DFT results

With DFT (PBEsol), we obtain for GdScO$_{3}$ (gadolinium scandium oxide) (Pnma) a first-shell Gd bond distance (max.) of 2.850 Å.
Calculations on GdTaO$_{4}$ (gadolinium orthotantalate) (P2/c) (-2% equibiaxial strain in (001)) with DFT (PBEsol) yield a first-shell Gd bond distance (max.) of 2.448 Å and a lattice strain Δd/d$_{0}$ of the (001) planes of 1.502 %.
Calculations on Fe$_{2}$Gd$_{2}$Mn (Immm) (at a pressure of 2.5 GPa) with DFT (PBEsol) yield a first-shell Gd bond distance (max.) of 3.268 Å and a relative change in volume ΔV/V$_{0}$ of -2.205 %.